DFT results

HSE06 gives intermetallic CdGa2 (I4/mmm) (on the lattice of InGa2) (remark: doubtful: it relaxed to a cell whose proportions differ from the given one's by over 8%) a Debye temperature derived from elastic moduli of 113.6 K.